* Mg₆S₅Se (#12): DFT-r2SCAN calculated energy gap 3.2 eV
* Zr₃O (#167), biaxially strained by +3% in the (112̄0) plane, cell otherwise fixed: DFT-r2SCAN calculated energy gap 0.0 eV
* Sr4SnGeO8 (Cmmm): DFT-PBEsol calculated energy gap 2.8 eV
* W5VN6 (P3m1): HISS+SOC calculated energy gap 0.0 eV
* Cd2HgZnTe4 (Pm): HSE06@PBE calculated energy gap 1.1 eV
* Al4SnSiTe2 (I-4), -1% biaxial strain in the (001) plane: DFT-HSE06 calculated energy gap 1.5 eV
* RuRh₂In₃ (#139), I4/mmm ordering, 67% unlike pairs: DFT-PBEsol calculated energy gap 0.0 eV
* C₆H₈O₄ (#1), +2.4% biaxial strain parallel to (010): HSE06+D3 calculated energy gap 4.9 eV
* orthorhombic ZnSiN₂, +1.8% shear deformation between [100] and [010]: DFT-HSE06 calculated energy gap 4.8 eV
* monoclinic BaBiO₃ (#12): DFT-HSE06 calculated energy gap 0.9 eV
* ZrS₂ (#186), +1% biaxial strain parallel to (0001): SCAN+rVV10 calculated energy gap 1.3 eV; vs experimental value: unstrained ZrS2 (phase not stated): band gap 1.68 eV (indirect)
* GdPt₃Ge (#99): DFT-HSE06 calculated energy gap 0.0 eV